DFT results

Ca3Al4Ga2 [P-62m]
functional: MACE-MPA-0 (machine-learned potential)
formation energy: -0.35 eV/atom

CsScS2 [P-3m1]
functional: DFT (LDA)
formation energy: -2.05 eV/atom